{"compound": "zinc-blende InP", "space_group": "F-43m", "system": "Co on In's site, charge -1, 3 unpaired electrons, no free-carrier scattering, 1e20 defects/cm³", "method": "HSE06 (partly with r2SCAN force constants) + T-matrix and Boltzmann transport", "remark": "the same calculation in r2SCAN missed its lab check on dopants that give free carriers; the defect's scattering is probably a little low; leaves out scattering by the defect's spin or reorientation", "lattice thermal conductivity at 200 K [W/(m K)]": 58.8, "lattice thermal conductivity at 400 K [W/(m K)]": 31.4, "lattice thermal conductivity at 600 K [W/(m K)]": 20.7}
{"compound": "4H-SiC", "space_group": "P63mc", "system": "Al on Si's site, 4H polytype, hexagonal (h) Si site, charge -1, no free-carrier scattering, 1e20 defects/cm³, averaged over directions", "method": "HSE06 (partly with r2SCAN force constants) + T-matrix and Boltzmann transport", "remark": "the same calculation in r2SCAN missed its lab check on dopants that give free carriers; the defect's scattering is probably a little low", "lattice thermal conductivity at 200 K [W/(m K)]": 860, "lattice thermal conductivity at 400 K [W/(m K)]": 273, "lattice thermal conductivity at 600 K [W/(m K)]": 162}
{"compound": "beta-gallium(III) oxide", "space_group": "No. 12", "system": "substitutional Na impurity at the Ga site (Na_Ga), q = -2 defects on Ga(oct) sites at 1E20/cm³, excl. free-carrier scattering, directional avg.", "method": "r2SCAN + T-matrix and Boltzmann transport", "remark": "this method missed its lab check on dopants that give free carriers; the defect's scattering is probably a little low", "lattice thermal conductivity at 200 K [W/(m K)]": 25.9, "lattice thermal conductivity at 400 K [W/(m K)]": 12.2, "lattice thermal conductivity at 600 K [W/(m K)]": 8.10}
{"compound": "indium gallium zinc oxide", "space_group": "No. 160", "system": "substitutional Sc impurity at the Zn site (Sc_Zn), orientationally averaged, ordered configuration, 1×10²⁰ cm⁻³ defects in the +1 charge state, without scattering by free carriers", "method": "r2SCAN + T-matrix and Boltzmann transport", "remark": "this method missed its lab check on dopants that give free carriers; the defect's scattering is probably a little low; the real, disordered material conducts heat much less well", "lattice thermal conductivity at 200 K [W/(m K)]": 40.6, "lattice thermal conductivity at 400 K [W/(m K)]": 16.6, "lattice thermal conductivity at 600 K [W/(m K)]": 10.6}
{"compound": "zinc-blende GeSi", "system": "Ni interstitial (Ni_i), ordered structure, neutral charge state, defect concentration 1×10²⁰ cm⁻³", "method": "PBEsol (partly with r2SCAN force constants) + T-matrix and Boltzmann transport", "remark": "the same calculation in r2SCAN missed its lab check; the real, disordered material conducts heat much less well; rough, as an atom is too loosely held to be harmonic", "lattice thermal conductivity at 200 K [W/(m K)]": 69.0, "lattice thermal conductivity at 400 K [W/(m K)]": 38.1, "lattice thermal conductivity at 600 K [W/(m K)]": 27.6}
{"compound": "cubic diamond (carbon)", "system": "F substitutional (F_C), 1 × 10²⁰ cm⁻³ defects in the +2 charge state, 1 unpaired electron each, excluding scattering by free carriers", "method": "PBEsol (partly with r2SCAN force constants) + T-matrix and Boltzmann transport", "remark": "the same calculation in r2SCAN missed its lab check on dopants that give free carriers; leaves out scattering by the defect's spin or reorientation; from a small supercell, whose images affect the defect strongly; rough, as a distortion around the defect is nearly unstable; rough, as it relaxed to another structure than r2SCAN's; that move may be an artifact of one k-point", "lattice thermal conductivity at 200 K [W/(m K)]": 1100, "lattice thermal conductivity at 400 K [W/(m K)]": 521, "lattice thermal conductivity at 600 K [W/(m K)]": 431}
{"compound": "zinc blende gallium monoarsenide", "space_group": "#216", "system": "Br atom occupying an As lattice site, 1×10²⁰ cm⁻³ of defects in the +2 charge state, neglecting phonon-carrier scattering", "method": "r2SCAN + T-matrix and Boltzmann transport", "remark": "this method missed its lab check on dopants that give free carriers; the defect's scattering is probably a little low", "lattice thermal conductivity at 200 K [W/(m K)]": 33.7, "lattice thermal conductivity at 400 K [W/(m K)]": 19.5, "lattice thermal conductivity at 600 K [W/(m K)]": 13.7}
{"compound": "rock-salt magnesium oxide", "system": "substitutional Mn impurity at the Mg site (Mn_Mg), 1 × 10^20 defects per cm^3, each with charge +2 and 3 unpaired electrons, no phonon scattering by free carriers", "method": "PBEsol (partly with r2SCAN force constants) + T-matrix and Boltzmann transport", "remark": "the same calculation in r2SCAN missed its lab check on dopants that give free carriers; the defect's scattering is probably a little low; leaves out scattering by the defect's spin or reorientation", "lattice thermal conductivity at 200 K [W/(m K)]": 66.6, "lattice thermal conductivity at 400 K [W/(m K)]": 33.3, "lattice thermal conductivity at 600 K [W/(m K)]": 21.7}
{"compound": "wurtzite aluminum nitride", "space_group": "No. 186", "system": "substitutional Pb impurity at the Al site (Pb_Al), defects of charge -1 at 1×10²⁰ cm⁻³, no scattering by free electrons or holes, mean over crystal directions", "method": "PBEsol (partly with r2SCAN force constants) + T-matrix and Boltzmann transport", "remark": "the same calculation in r2SCAN missed its lab check on dopants that give free carriers; the defect's scattering is probably a little low", "lattice thermal conductivity at 200 K [W/(m K)]": 98.9, "lattice thermal conductivity at 400 K [W/(m K)]": 73.2, "lattice thermal conductivity at 600 K [W/(m K)]": 56.8}
{"compound": "alpha-Al2O3", "space_group": "R-3c", "system": "Sn on Al's site, charge +1, no free-carrier scattering, 1e20 defects/cm³, averaged over directions", "method": "PBEsol (partly with r2SCAN force constants) + T-matrix and Boltzmann transport", "remark": "the same calculation in r2SCAN missed its lab check on dopants that give free carriers; the defect's scattering is probably a little low", "lattice thermal conductivity at 200 K [W/(m K)]": 44.1, "lattice thermal conductivity at 400 K [W/(m K)]": 20.4, "lattice thermal conductivity at 600 K [W/(m K)]": 13.8}
{"compound": "diamond cubic silicon", "system": "F substitutional (F_Si), neutral charge state, 1 unpaired electron, off-site F, resembling a vacancy–interstitial pair, defect concentration 1 × 10²⁰ cm⁻³", "method": "r2SCAN + T-matrix and Boltzmann transport", "remark": "this method missed its lab check; leaves out scattering by the defect's spin or reorientation; rough, as its spin state depends on the k-points; rough, as an atom is too loosely held to be harmonic", "lattice thermal conductivity at 200 K [W/(m K)]": 64.2, "lattice thermal conductivity at 400 K [W/(m K)]": 39.9, "lattice thermal conductivity at 600 K [W/(m K)]": 30.2}